Simulation summary

PtBaLi₂Cl₈ (P1̄, no. 2) by r²SCAN+rVV10 → average volume of lithium atoms by Bader partitioning 3.8 Å³, average volume of barium atoms by Bader partitioning 28.4 Å³, average volume of platinum atoms by Bader partitioning 14.2 Å³, average volume of chlorine atoms by Bader partitioning 29.5 Å³
OsAcNaO₆ (P312, no. 149) by DFT (r2SCAN) → average volume of sodium atoms by Bader partitioning 7.5 Å³, average volume of actinium atoms by Bader partitioning 23.4 Å³, average volume of osmium atoms by Bader partitioning 8.8 Å³, average volume of oxygen atoms by Bader partitioning 15.7 Å³